- amorphous SiO2 film surface with an areal OH density of 4.1/nm², reaction O-H* + HfCl4 → O-HfCl3* + HCl at a full inhibitor layer of (3-aminopropyl)triethoxysilane (bound by APTES + H* → SiC7H18NO2* + C2H6O; 1.4 per nm²), less one molecule per cell,, supercell area of 1.45 nm²: optB88-vdW//r²SCAN+rVV10 (remark: not checked against measurements; one patch of a glass that a learned potential made; the slab has a lower form) energy of the transition state with respect to the separated reactants -0.98 eV, Ea from the adsorbed state 0.77 eV, ETS(inhibited) − ETS(uninhibited), each at its best site -0.29 eV, adsorbed-product state energy with respect to the isolated reactants -1.07 eV, ΔE_rxn (separated reactants → separated products) -0.91 eV
- amorphous SiCN:H dielectric whose H atomic fraction is 39% (represented by Si36N22C28H54), reaction Si-CH3 + H2O → Si-OH + CH4 of one molecule with one Si-CH3 bond, lowest value found among bonds of this type: rev-vdW-DF2 on r²SCAN+rVV10 geometries (remark: barely checked against measurements; the glass is a bond-switching model; probably about 0.2 eV too low, to judge by coupled cluster on molecules) energy of the activated complex relative to the free gas and the bare glass 1.30 eV
- clean Cu(111) surface, reaction MoO2Cl2 → MoO2Cl* + Cl* at a full inhibitor layer of pyridine (bound by pyridine → C5H4N* + ½ H2; 4.7 per nm²), supercell area of 1.48 nm²: rev-vdW-DF2//r²SCAN+rVV10 (remark: not checked against measurements; the inhibitors move aside, over an unknown barrier) energy of the transition state with respect to the separated reactants 0.77 eV, ETS(inhibited) − ETS(uninhibited), each at its best site 1.53 eV, adsorbed-product state energy with respect to the isolated reactants -0.31 eV
- clean W(110) surface, reaction Mo(cht)(CO)3 → C10H7MoO3* + H* (by C-H scission; Mo(cht)(CO)3 = tricarbonyl(cycloheptatriene)molybdenum) at a full inhibitor layer of 3-hexyne (bound by hexyne → C6H9* + ½ H2; 3.4 per nm²), less one molecule per cell,, supercell area of 1.48 nm²: optB88-vdW//r²SCAN+rVV10 (remark: not checked against measurements; other bonds change too; the top may be a constrained point on the way into the layer) energy of the transition state with respect to the separated reactants 0.82 eV, ETS(inhibited) − ETS(uninhibited), each at its best site 5.53 eV
- clean Ru(0001) surface, reaction Ru(EtCp)2 → C14H17Ru* + H* (by C-H scission; Ru(EtCp)2 = bis(ethylcyclopentadienyl)ruthenium) at a full inhibitor layer of aniline (bound by aniline → C6H6N* + ½ H2; 1.9 per nm²), less one molecule per cell,, supercell area of 1.57 nm²: rev-vdW-DF2//r²SCAN+rVV10 (remark: not checked against measurements) energy of the transition state with respect to the separated reactants -1.22 eV, Ea from the adsorbed state 0.40 eV, ETS(inhibited) − ETS(uninhibited), each at its best site 0.61 eV, adsorbed-product state energy with respect to the isolated reactants -1.94 eV
- amorphous Si3N4, surface groups: 4.3 NH2/nm² + 4.3 NH/nm², reaction N-H* + Mo(NMe2)4 → N-Mo(NMe2)3* + HNMe2 (Mo(NMe2)4 = tetrakis(dimethylamido)molybdenum) at a full inhibitor layer of acetylacetone (enol) (bound by Hacac + NH2* → C5H7O2* + NH3; 3.4 per nm²), supercell area of 1.16 nm²: HSE06-D3(BJ)//r²SCAN+rVV10 (remark: not checked against measurements; from a constrained structure, not a true saddle; its edge-sharing tetrahedra may be unusually reactive; its electronic state is in doubt; one patch of a glass that a learned potential made; the slab has a lower form) energy of the transition state with respect to the separated reactants 7.00 eV, Ea from the adsorbed state 7.55 eV, ETS(inhibited) − ETS(uninhibited), each at its best site 7.20 eV
- clean Mo(110) surface, reaction [C5H7O2]* + Mo(NtBu)2(NMe2)2 → NMe2* + [C5H7O2]Mo(NtBu)2(NMe2)* (Mo(NtBu)2(NMe2)2 = bis(tert-butylimido)bis(dimethylamido)molybdenum) at a full inhibitor layer of acetylacetone (enol) (bound by Hacac → C5H7O2* + ½ H2; 3.3 per nm²), less one molecule per cell,, supercell area of 1.54 nm²: rev-vdW-DF2//r²SCAN+rVV10 (remark: not checked against measurements; from a constrained structure, not a true saddle) energy of the transition state with respect to the separated reactants 1.44 eV, Ea from the adsorbed state 2.22 eV
- clean TiN(100) surface, reaction MoCp2H2 → MoH2(C5H5)* + C5H5* (MoCp2H2 = bis(cyclopentadienyl)dihydridomolybdenum) at a full inhibitor layer of bis(dimethylamino)dimethylsilane (bound by SiMe2(NMe2)2 → SiC4H12N* + C2H6N*; 1.1 per nm²), supercell area of 1.78 nm²: r²SCAN+rVV10 (remark: not checked against measurements) energy of the transition state with respect to the separated reactants 1.37 eV, ETS(inhibited) − ETS(uninhibited), each at its best site 3.45 eV, adsorbed-product state energy with respect to the isolated reactants -0.27 eV
- H-free amorphous silicon oxycarbide with 9 at.% C (Si42C10O64 model), reaction Si-C + H2 → Si-H + H-C of one molecule with one Si-C bond, typical-bond average, N = 3: r²SCAN on r²SCAN+rVV10 geometries (remark: barely checked against measurements; the glass is a bond-switching model; probably about 0.2 eV too low, to judge by coupled cluster on molecules) energy of the activated complex relative to the free gas and the bare glass 3.17 eV, energy barrier relative to the most stable pre-reaction complex at the bond 2.55 eV
- amorphous Al2O3 film surface with an areal OH density of 7.2/nm², reaction O-[C4H12NSi]* + AlMe3 → O-AlMe2* + [C4H12NSi]Me (AlMe3 = trimethylaluminium) at a full inhibitor layer of bis(dimethylamino)dimethylsilane (bound by SiMe2(NMe2)2 + H* → SiC4H12N* + C2H7N; 1.8 per nm²), supercell area of 1.11 nm²: ωB97M-V//r²SCAN+rVV10 (remark: not checked against measurements; from a constrained structure, not a true saddle; one patch of a glass that a learned potential made; the slab has a lower form) energy of the transition state with respect to the separated reactants 0.22 eV, Ea from the adsorbed state 1.90 eV
- Y2Si2O7 (amorphous), reaction Si-O + H2O → Si-OH + H-O of one molecule with one Si-O bond, for cleavage of an individual 1.62 Å Si–O bond chosen for a low-lying transition state, target Si bearing 4 O, departing O shared by 1 Si and 2 Y at 94° and 126° to that bond: r²SCAN+rVV10 (remark: barely checked against measurements; a learned potential made the glass; other bonds change too; probably about 0.2 eV too low, to judge by coupled cluster on molecules; the search is unsure in glasses with a metal; the attacked bond doesn't fully break) energy of the activated complex relative to the free gas and the bare glass 0.22 eV
- amorphous HfO2 film surface with an areal OH density of 6.7/nm², reaction O-H* + HfCp2Me2 → O-Hf(C5H5)2Me* + CH4 (HfCp2Me2 = bis(cyclopentadienyl)dimethylhafnium) at a full inhibitor layer of acetic acid (bound by AcOH + OH* → C2H3O2* + H2O; 6.7 per nm²), less one molecule per cell,, supercell area of 1.19 nm²: rev-vdW-DF2//r²SCAN+rVV10 (remark: not checked against measurements; a surface atom is drawn up, over an unknown barrier; an unconfirmed saddle; one patch of a glass that a learned potential made) energy of the transition state with respect to the separated reactants 0.77 eV, Ea from the adsorbed state 1.40 eV, ETS(inhibited) − ETS(uninhibited), each at its best site 1.04 eV
- hydroxylated monoclinic ZrO2(-111), with 4.5 bridging OH per nm², reaction [C6H6N]* + Ru(tmm)(CO)3 → [C6H6N]Ru(tmm)(CO)2* + CO (Ru(tmm)(CO)3 = tricarbonyl(trimethylenemethane)ruthenium) at a full inhibitor layer of aniline (bound by aniline + OH* → C6H6N* + H2O; 2.3 per nm²), 1.33 nm² cell: r²SCAN+rVV10 (remark: not checked against measurements; an unconfirmed saddle) energy of the transition state with respect to the separated reactants 1.16 eV, Ea from the adsorbed state 2.04 eV
- Si32C16O48H32 model of organosilicate glass (SiCOH) in which one bridge in four is CH2, reaction Si-O + HCl → Si-Cl + H-O of one molecule with one Si-O bond, attack on Si bonded to 3 O and 1 C, cleaving one typical 1.63 Å bond to O that bridges 2 Si at 140°: rev-vdW-DF2 on r²SCAN+rVV10 geometries (remark: barely checked against measurements; the glass is a bond-switching model; probably about 0.2 eV too low, to judge by coupled cluster on molecules; the attacked bond doesn't fully break) energy of the activated complex relative to the free gas and the bare glass 1.42 eV, energy barrier relative to the most stable pre-reaction complex at the bond 1.76 eV
- Si(100)-(2×1) passivated with one Cl per dimer atom (two per dimer), etch step (*Si)SiCl3 + Cl(g) → *Si• + SiCl4(g) (Cl• breaking the last Si-Si back bond; once the site has reacted with 2 Cl2), cell area 1.18 nm²: HSE06-D3(BJ)//r²SCAN+rVV10 with a ωB97M-V cluster correction (remark: r2SCAN+rVV10 missed its lab check on barriers; includes the strain of a crowded layer; semilocal DFT tends to lower or remove radicals' barriers; without the halogen atom's spin-orbit coupling) ETS − E_separated reactants 0.41 eV
- clean 2×1 surface of pseudomorphic Si0.5Ge0.5(001) with the Si in-plane lattice parameter (in-plane strain −2.0%), reaction AsH3(g) → AsH2* + H* (dissociative adsorption; AsH2 goes to the Ge atom and H to the Si atom) at the two atoms of one dimer (bare Si and bare Ge), surface supercell of 2.36 nm²: rev-vdW-DF2//r²SCAN+rVV10 (remark: r2SCAN+rVV10 missed its lab check on barriers; a higher saddle may lie on the way; one random arrangement of the alloy) ETS − E(separated reactants) 0.20 eV, activation energy for the back reaction 2.10 eV